First-principles data

CH<sub>3</sub> ligand loss (Al(Me-amd)(CH<sub>3</sub>)* → Al(Me-amd)* + CH<sub>3</sub>*) on IrAl(110) with mixed Al/Ir termination, Me-amd: N,N'-dimethylacetamidinate; r2SCAN+rVV10//rev-vdW-DF2 (remark: this method puts whole depositions too far uphill); reaction energy E<sub>rxn</sub>, non-interacting separate adsorbates: -0.22 eV
amorphous 3:1:2 indium-gallium-zinc oxide, In atom (neighbours O at 2.10, 2.12, 2.17 and 2.33 Å; H at 1.85 Å; nearest metal In at 3.04 Å; 1.85 Å from the defect) at an O vacancy holding one H (charge +1; as H on metal; the missing O was bonded to 1 In and 3 Zn; nearest metals Zn at 2.0 Å, In at 2.1 Å, Zn at 2.4 Å, Zn at 2.5 Å and Zn at 3.4 Å); HSE06 ΔSCF on r2SCAN geometries (remark: not checked against measurements; a learned potential made the glass; without the cell's charged background, about 0.2 eV higher per unit of positive charge); E<sub>B</sub>(In 3d) − ⟨E<sub>B</sub>(In 3d, defect-free film)⟩: 0.20 eV
amorphous Si<sub>3</sub>N<sub>4</sub> with surface densities of 4.3 NH<sub>2</sub> and 4.3 NH per nm², reaction N-H* + SiH4 → N-SiH3* + H2, 1.16 nm² cell; HSE06-D3(BJ)//r2SCAN+rVV10 (remark: r2SCAN+rVV10 missed its lab check on barriers; its edge-sharing tetrahedra may be unusually reactive; one patch of a glass that a learned potential made; the saddle may be that of another motion; the slab has a lower form); activation barrier from the adsorbed state: 1.46 eV; TS energy relative to separated reactants: 0.98 eV
amorphous Al<sub>2</sub>O<sub>3</sub> with 7.2 F/nm², reaction Al* + 3 F* + pyridine(g) → Al vacancy + AlF3(py)(g) (py = pyridine) at a top Al atom (originally bonded to 2 O and 2 F), 1.11 nm² cell; ωB97M-V//r2SCAN+rVV10 (remark: not checked against measurements; one patch of a glass that a learned potential made; the surface is metastable, as it has a lower form); overall ΔE per removed atom: 1.23 eV
clean ruthenium (0001) surface, reaction Hf(NMe2)4 → C8H23HfN4* + H* (by C-H scission; Hf(NMe2)4 = tetrakis(dimethylamido)hafnium) at a full inhibitor layer of benzotriazole (bound by benzotriazole → C6H5N3*; 1.9 per nm²), less one molecule per cell,, 1.57 nm² cell, gas at 10 Pa; transition-state theory on optB88-vdW//r2SCAN+rVV10 (remark: not checked against measurements; with estimated vibrations); log10 of the net rate per site in s⁻¹ at 150 °C, ignoring competing reactions: 4.1; log10 of the net rate per site in s⁻¹ at 250 °C, ignoring competing reactions: 4.1; log10 of the net rate per site in s⁻¹ at 350 °C, ignoring competing reactions: 4.0
gaseous BMeCl2, name: dichloro(methyl)borane; binary-encounter-Bethe (BEB) theory on Hartree-Fock orbitals with an ωB97M-V threshold (remark: not checked against measurements); σ<sub>ion</sub> (total, electron impact, 100 eV): 10.2 Å²; σ<sub>ion</sub> (total, electron impact, 200 eV): 7.94 Å²; σ<sub>ion</sub> (total, electron impact, 500 eV): 4.59 Å²; σ<sub>ion</sub> (total, electron impact, 1000 eV): 2.76 Å²
amorphous In2O3, O atom (bonded to 3 In at 2.03 to 2.09 Å), defect-free, quenched sample 3; HSE06 on r2SCAN geometries (remark: such values missed their lab check; a learned potential made the glass); ¹⁷O quadrupolar coupling constant C_Q: 6.21 MHz
elementary step Mo(CH<sub>3</sub>)Br<sub>3</sub>* + H* → MoBr<sub>3</sub>* + CH<sub>4</sub>* on Mo(110); RPBE//rev-vdW-DF2 (remark: the path may rise further; only an estimate, as no saddle converged; a reactant or product has no intact minimum); E<sub>a</sub> relative to separately adsorbed reactants: 0.90 eV